formula  space group  method  remark  formation energy from the elements [eV per atom]
InGaS2  P-6m2, #187  r²SCAN+D4  doubtful: it includes the strain energy of another functional's geometry  -0.7
CdInGaTe4  P222, #16  DFT-LDA  -  -0.3